First-principles data

r2SCAN with spin-orbit coupling run on BiIn3Te3 (#8) finished: band gap by r2SCAN with spin-orbit coupling = 0.00 eV